DFT results

DFT (PBEsol) gives Fe2Co2Al7 (C2/m) a magnetic moment of 0.18 μB/atom.
HSE06 hybrid DFT gives the point defect Pt_Ga× (next to 1 Ga and 3 Pt) in Y3PtGa3 (P-1) (simulation box of 28 atoms) a density of states within about 0.4 eV of the Fermi energy of 0.478 states/eV per atom.
HSE06 hybrid DFT gives the point defect Ti_Y (site 1 of 2) in Y6AsN2S2 (C2/m) (1 out of 24) (remark: doubtful: it includes the strain energy of another functional's geometry) a substitution energy of 1.73 eV.
r2SCAN meta-GGA gives ScNb2O6(010) surface (P2_1/c) (film thickness 7.1 Å) a specific surface energy of 1.02 J m-2.
BLYP gives NbNiAl2(110) surface (P4/mmm) (film thickness 4.0 Å) (remark: doubtful: it includes the strain energy of another functional's geometry) a specific surface energy of 1.12 J m-2.
mBEEF predicts that CaPtZnAl2(100) surface (I4mm) (film thickness 12.4 Å) (remark: doubtful: it includes the strain energy of another functional's geometry) has a specific surface energy of 1.22 J m-2.
r2SCAN meta-GGA predicts that P substituting for B in La2Pd6B (R-3m) (1 in 4) has a density of states within about 0.4 eV of the Fermi energy of 0.299 states/eV per atom.
HSE06 hybrid DFT gives Ga3AlAs2Sb2 (Cmm2) a calculated largest spacing between adjacent energy levels near the Fermi level of 0.801 eV and a calculated electronic gap between occupied and empty levels of 0.801 eV.
DFT-LDA gives the point defect Au_Pt in BaCaPtAl (R3m) (Au doping level: 25%) a density of states within about 0.4 eV of the Fermi energy of 0.923 states/eV per atom.
HSE06 hybrid DFT gives Ca2SnTe3 (P-3m1) a calculated smallest valence-to-conduction band gap at the same k-point of 1.771 eV and a hole eff. mass (directional harmonic avg.) of 0.373 m_0.
DFT (PBEsol) predicts that Cs2MnBr6 (Fm-3m) (remark: doubtful) has a hole eff. mass (directional harmonic avg.) of 1.222 m_0.
r2SCAN+SOC gives Ca2YAg(110) surface (P4mm) (film thickness 5.2 Å) (remark: doubtful: it includes the strain energy of another functional's geometry) a specific surface energy of 0.65 J m-2.
r2SCAN+D3(BJ)-ATM+SOC predicts that La3Bi2Te(010) surface (Immm) (film thickness 9.8 Å) has a vacuum work function of 3.05 eV.
DFT (PBEsol) gives Al3GaPAs3 (Cm) an electron effective mass m* of 0.12 m_0.
HSE06 hybrid DFT gives the (101) surface of YCoSb2 (P4/nmm) (7.8 Å film) (remark: doubtful) a vacuum work function of 4.32 eV.
r2SCAN meta-GGA gives the point defect N_H in CeIrAlH2 (P6_3/mmc) (1 out of 12) a density of states within about 0.4 eV of the Fermi energy of 0.823 states/eV per atom, a spin polarization near the Fermi level of 52.94 % and a largest on-site spin moment of 0.809 Bohr magnetons.
PBEsol+DMFT gives the point defect Ag_Au in MnPd9Au2 (P4/mmm) (1 out of 4) a largest lasting magnetic moment of any d shell in the paramagnetic regime of 3.995 Bohr magnetons and a maximum equal-time d-shell moment of 4.073 Bohr magnetons.
r2SCAN meta-GGA gives Sc5SbSe4(100) surface (Immm) (film thickness 11.0 Å) a vacuum work function of 3.28 eV.
DFT (PBEsol) gives Sc8Ir2Cu3AuIn2 (Pm) a density of states within about 0.4 eV of the Fermi energy of 0.648 states/eV per atom, a maximum zone-centre vibrational frequency of the computational cell of 265.8 cm^-1 and a mixing energy relative to Sc4IrCu2In and Sc4IrAu2In in the R-3m structure of 0.694 meV per atom.
HSE06 hybrid DFT predicts that FeBi2F8(010) surface (C2/m) (film thickness 7.3 Å) has a specific surface energy of 0.37 J m-2.
SevenNet-0 (machine-learned potential) gives Cd2HgZn2S5 (Cm) a volume per atom of 23.8 Å³/atom.
PET-OMat-S (machine-learned potential) predicts that EuRu2As2(101) surface (I4/mmm) (film thickness 3.9 Å) has a specific surface energy of 1.29 J m-2.
HSE06 hybrid DFT predicts that Pb4O2SBr2 (C2/m) has an a-axis length of 15.94 angstrom, a unit-cell edge length b of 4.049 angstrom, a c-axis length of 7.762 angstrom, a ρ of 7.343 g/cm³, an average nearest-neighbour interatomic distance of 2.539 angstrom and a conventional-cell β of 108.1 °.
r2SCAN+rVV10 gives the point defect N_O (site 3 of 6) in α-CuI2O6 (1 out of 24) a total magnetization of the cell of 5 Bohr magnetons and a largest on-site spin moment of 0.791 Bohr magnetons.
HSE06 hybrid DFT predicts that the point defect Si_As (next to 3 Al and 1 Ga) in GaAl5As3Sb3 (P3m1) (1 out of 12) has a substitution energy of 2.03 eV.
DFT-LDA predicts that the (100) surface of Pd2Zn3Al2 (C2/m) (8.7 Å film) has a density of states within about 0.2 eV of the Fermi energy of 0.381 states/eV per atom.
WC gives Mg2Mn2TeSe3 (Fmm2) (remark: not the ground state) a magnetic moment of 1.25 μB/atom.
r2SCAN meta-GGA gives an ultrathin sheet of MgVI4 an electron affinity (EA) of 3.18 eV.
DFT (PBEsol) predicts that the point defect S_O (site 1 of 3) in Rb2NaMnO4 (P2_1/m) (1 out of 16) has a calculated electronic gap between occupied and empty levels of 0.876 eV.
SOGGA gives the point defect Ga_As× (site 2 of 8) in In4Ga3AlAs8 (Pm) (32-atom simulation cell, with respect to the elemental phases) (remark: doubtful: it includes the strain energy of another functional's geometry) an energy of formation of 1.76 eV.
r2SCAN meta-GGA predicts that a neutral Ir-on-Ti antisite in TiIrAl3 (Pm-3m) (30-atom cell) has a density of states within about 0.4 eV of the Fermi energy of 0.481 states/eV per atom, a spin polarization near the Fermi level of 26.22 %, a total magnetization of the cell of 6.441 Bohr magnetons and a largest on-site spin moment of 0.905 Bohr magnetons.
r2SCAN meta-GGA gives sodium antimony disulfide (NaSbS2) (C2/m) an optical transition energy (median) of 4.012 eV.